Calculated properties

- NaGaTe₂ in Cccm, no. 66: mBJ (remark: doubtful) hole conductivity effective mass (directional harmonic mean) 0.684 m₀
- C₁₀H₁₂N₂ in P2₁/c, no. 14, under 2 GPa pressure: PBEsol+D3(BJ) calculated direct gap Eg,dir 3.820 eV